ordered W0.75Mo0.25 (Cmcm, #63) by r²SCAN -> theoretical band gap 0.0 eV
YTaN2 (Pnma, #62), (014) slab by r²SCAN -> γ_surf 2.0 J/m²
As2O3 (P21, #4) by r2SCAN+rVV10 -> rigidity modulus 14 GPa, elastic modulus 34 GPa; vs experiment: As2O3 (amorphous): shear modulus = 4.5 GPa, Young's modulus = 11.9 GPa
YCI (C2/m) by rev-vdW-DF2 -> ΔH_f -0.9 eV/atom
LuBi (P63/mmc) by r2SCAN+rVV10 -> ΔH_f -0.9 eV/atom
Ir3Be2Al (P-3m1, #164), (20-21) slab by r²SCAN -> work function 4.5 eV
Ti8C7 (Fm-3m, #225) by r²SCAN -> ΔH_f -1.0 eV/atom
Tc3Co (P63/mmc, #194) by r²SCAN (remark: the magnetic order is undecided) -> magnetic moment per atom 0.2 μB/atom
SmNiGa4 (Cmcm, #63), H interstitial by r²SCAN (remark: 4f moments left out) -> E_b of one added H atom -0.41 eV, ΔV on adding one H atom 4.7 Å3, change in total magnetic moment of the cell on adding one H atom 0.00 μ_B
InSn4Sb (R-3m, #166) by r²SCAN -> density ρ 5.68 g/cm³, ΔE vs. competing phases 104 meV/atom, total DOS at the Fermi energy 0.41 per eV per atom
Rb2La2SbTe2 (R-3m, #166) by a learned potential, on a structure that the potential relaxed and DFT didn't -> V_MLIP (MLIP-relaxed geometry, not DFT-relaxed) 44.19 Å³ per atom, E_f (MLIP energy and geometry, not DFT-relaxed) -1.370 eV/atom, MLIP energy above competing phases (MLIP-relaxed structure, no DFT relaxation) 72 meV/atom
Hg(NO3)2 (Pa-3) by r2SCAN+D4 -> cell volume per atom 13 Å³ per atom
RaSnO3 (Pm-3m, #221) by r²SCAN -> rigidity modulus 100 GPa, elastic modulus 245 GPa
Ca2PbZrO6 (P21/c), neutral O vacancy by r²SCAN -> net moment change per monovacancy (ΔM_vac) 0.00 μ_B
CeTi4C2O4 (P2/m) by r²SCAN -> density ρ 5.36 g/cm³, cohesive energy E_c 6.90 eV/atom, total DOS at the Fermi energy 0.43 per eV per atom
Rb7InBr4F4 (R3m, #160) by r²SCAN -> hole self-trapping energy 1.40 eV, self-trapped hole level depth 2.89 eV
Y4Sc2O9 (C2/m, #12), (20-1) slab, atoms: as cut by r²SCAN -> ionisation potential from a semi-local functional 6.90 eV, E_vac − E_CBM (semilocal DFT) 2.67 eV
ordered In0.5Ga0.5I2 (Pnna, #52), (102) slab by r2SCAN+rVV10 -> γ_surf 0.1 J/m²
Ba2Rh2In (C2/c, #15) by r²SCAN -> ΔH_f -0.4 eV/atom
D022 TaPd3 (I4/mmm, #139), (112) slab by r²SCAN -> γ_surf 2.0 J/m²
CaSnAs (P4/nmm, #129) by r2SCAN+rVV10 -> cell volume per atom 27 Å³ per atom
Pd4PbP8 (P-1, #2) by r²SCAN -> ΔH_f -0.4 eV/atom
LaSc4O6 (Cmcm, #63), (130) slab by r²SCAN -> γ_surf 1.0 J/m²
Hf2Zr6C5O4 (C2/m, #12) by r²SCAN -> cell volume per atom 13 Å³ per atom
NaAcN2H2 (C2/m) by PBE0 -> ΔH_f -0.7 eV/atom
LaIrIn (P-62m, #189) by r²SCAN -> density ρ 10.61 g/cm³, ΔE vs. competing phases -16 meV/atom, cohesive energy E_c 5.26 eV/atom, total DOS at the Fermi energy 0.85 per eV per atom
LiY2CuSe4 (Pmc21, #26) by r²SCAN -> magnetic moment per atom 0.0 μB/atom
Ba6Hf3O10(O2)2 (C2/c, #15) by r2SCAN+rVV10 -> weighted surface energy γ̄ (Wulff shape) 0.88 J/m², Wulff area ratio A_{hkl}/A_total for the dominant form 56 %, flatness of the equilibrium crystal shape 2.23, Wulff shape elongation 1.03, sphericity of the Wulff shape 0.78, formation energy of a 5 nm nanoparticle -3.112 eV/atom
BeAl2SiN4 (Pc) by a calculation of effective masses (r2SCAN on HSE06's structure, without spin-orbit coupling) -> splitting between the top two valence bands at the VBM 0.12 eV
Ti2VN3 (Immm, #71) by r²SCAN -> ΔH_f -1.7 eV/atom
Bi3SbS6 (P21/m) by r2SCAN+rVV10 -> rigidity modulus 15.5 GPa, elastic modulus 41.2 GPa
NdCoSi (P213, #198) by r2SCAN+rVV10 -> density ρ 6.81 g/cm³, ΔE vs. competing phases 91 meV/atom, total DOS at the Fermi energy 0.36 per eV per atom